Crystal, Space group, Functional, IR intensity of the strongest mode [km/mol per formula unit], ΣI_IR/V (all modes) [km/mol per Å³], IR intensity ratio I_max/ΣI [%], Maximum phonon frequency ω_max at the Gamma point (no NAC) [cm-1]
rhombohedral Dy3CrO6, "R-3, #148", r2SCAN meta-GGA, 1700, 59.05, 22, 637
CuGaAl4Se8, P-4, r2SCAN meta-GGA, 1170, 12.70, 28, 433
monoclinic CuTi2O2(PO4)2, "P2_1/c, #14", r²SCAN+U, 3424, 119.43, 17, 1137
monoclinic Sr2FeTaO6, "P2_1/c, #14", r2SCAN meta-GGA, 2854, 111.27, 21, 833